First-principles data

Ni₂Al₃ intermetallic (P3̄m1), boron diffusing interstitially, ground state B_Ni with the Ni atom pushed out, fast direction lying in (001), p(B₂H₆) = p(H₂) = 1 bar, infinite dilution, compound formation suppressed by PBEsol + harmonic transition-state theory on rescaled r²SCAN geometries and vibrations (remark: not checked against measurements; the lowest interstitial has a host atom off its site, which may take a high barrier to reach; in the undisturbed crystal it would dissolve less, bind to vacancies more strongly and perhaps move faster; reaching this path from the most stable site may cost more; beyond the dilute limit, so only a formal value) → log10 of the permeability in atoms/(m s) (800 °C) 17.6
low-cristobalite SiO₂(101) (single-silanol coverage: 4.9 nm⁻²), band of the O-H stretch of hydrogen-bonded OH bonded to Hf and Si (one mode per cell) at the reacting site before the step O-HfBr3* + H → O-HfBr2* + HBr (earlier: HfBr4 binds at O-H and loses Br as HBr), cell area 1.6 nm² by PBEsol (remark: such values missed their lab check in r2SCAN+rVV10) → harmonic wavenumber 3237 cm-1
amorphous indium-gallium oxide (3:1 In:Ga), Ga atom (bonded to 5 O at 1.88 to 2.04 Å), undefected host, quenched structure no. 6 by r2SCAN (remark: such values missed their lab check; a learned potential made the glass) → quadrupole coupling C_Q of ⁷¹Ga 8.5 MHz, field-gradient asymmetry η 0.82
Zr on Mo's site in amorphous MoN, mean over sites by r2SCAN (remark: not checked against measurements; a learned potential made the glass; the glass settled further at some sites) → substitution energy (against bulk Zr and bulk Mo) -1.98 eV
O diffusion along the Σ7 (321)[-111] symmetric tilt grain boundary in fcc Ir by RPBE (remark: the same calculation in r2SCAN missed its lab check) → energy of the substitutional O above the most stable state of O there 0.00 eV, energy of the interstitial O above the most stable state of O there 0.29 eV
reaction AlH(CH3)2* → Al(CH3)2* + H* on Al-terminated γ-TiAl(110) precovered with 7.3 I per nm², surface cell area 1.37 nm² by r²SCAN+rVV10//rev-vdW-DF2 (remark: the same calculation in rev-vdW-DF2 missed its lab check on clean surfaces' barriers; the layer has a lower arrangement that the search missed; the surface itself rearranges; counts from the reactant's rearranged layer; the search may have missed a lower arrangement of the layer; may include a further rebuilding of the surface; the barrier may be too low, as DFT didn't follow the whole path; any barrier to entering the layer is left out; the slab's lower magnetic state isn't used) → energy of the transition state relative to the gas-phase reactant -0.81 eV
amorphous oxide with a metal composition of In:Ga:Zn = 3:2:1, O atom (bonded to 2 Ga and 1 Zn; to 2 Ga and 2 Zn without the defect; 3.31 Å from the defect) at interstitial H (charge +1; as a hydroxyl; nearest metals Zn at 2.4 Å, In at 2.6 Å, Zn at 2.8 Å, Ga at 3.2 Å and Ga at 3.4 Å) by r2SCAN (remark: not checked against measurements; a learned potential made the glass; without the cell's charged background, about 0.2 eV higher per unit of positive charge; with the core hole its sign may differ) → initial-state O 1s binding-energy shift (relative to its element's mean in the defect-free film) -0.15 eV, initial-state O 1s binding-energy shift (relative to the same atom without the defect) -0.71 eV
rhombohedral LaAlO3 (R-3c), Ag on Al's site by DD-RSH-CAM (remark: less sure for a partly filled d or f shell; r2SCAN misplaces the host's 4f levels; the host's gap may be too wide) → transition level above valence band (0/-1) 2.82 eV, transition level below conduction band (0/-1) 3.60 eV, transition level above valence band (-1/-2) 3.68 eV, transition level below conduction band (-1/-2) 2.74 eV
gas-phase dissociative ionization e⁻ + Sc(OH)(OiPr)2 → Sc(OH)(OiPr)⁺ + OiPr + 2 e⁻ by B2GP-PLYP-D3(BJ)//ωB97X-D3(BJ) (remark: not checked against measurements) → thermochemical threshold energy at 0 K 10.81 eV
Si (Fd-3m), Ag on Si's site at the Frank partial of interstitial type, Burgers vector 1/3⟨111⟩, line along ⟨110⟩, fault plane (111), core structure: 5/7 ring, with every atom fourfold, one defect per 15.4 Å of line by HSE06 on r²SCAN geometries (remark: the same calculation in r2SCAN missed its lab check) → binding energy to the dislocation (positive if they attract, Fermi level at mid-gap, charge -1 at the core and 0 in the bulk) 2.40 eV, binding energy to the dislocation (positive if they attract, charge -1) 2.61 eV
the gas-phase ligand exchange ZnCl2 + SiH2I2 → ZnClI + SiH2ClI by transition-state theory with Eckart tunneling on ωB97M-V//ωB97X-D3(BJ) (remark: not checked against measurements) → log10 of the reaction probability per collision (100 °C, high-pressure limit) -10.0, log10 of the reaction probability per collision (200 °C, high-pressure limit) -8.9, log10 of the reaction probability per collision (300 °C, high-pressure limit) -8.1, log10 of the reaction probability per collision (400 °C, high-pressure limit) -7.5
amorphous Ga-Zn oxide (Ga:Zn = 2:1), O atom (neighbours Ga at 1.87 Å (which has 4 O), Ga at 1.89 Å (4 O), Ga at 1.92 Å (5 O)), defect-free, quenched sample 6 by r²SCAN ΔSCF (remark: not checked against measurements; a learned potential made the glass) → core-level O 1s binding-energy shift (relative to its element's mean in the defect-free film) 0.48 eV